Task: estimate the PBEsol, harmonic result for Sr2LuTaO6 (R-3).
Answer: lowest optical phonon at Γ (negative if imaginary) by PBEsol -33 cm⁻¹, highest phonon at Γ without the LO shift by PBEsol 811 cm⁻¹, lowest phonon among the waves that double the cell (negative if imaginary) by PBEsol 51 cm⁻¹, most imaginary phonon (negative, or 0 if there is none) by PBEsol -33 cm⁻¹ and top of the phonon spectrum by PBEsol 811 cm⁻¹